According to PET-OMat-S+D3(BJ) (machine-learned potential), ZrHf3O8 (zirconium hafnium oxide) (No. 21) (-1% (010) biaxial strain) has a volume of 14.0 Å³ per atom.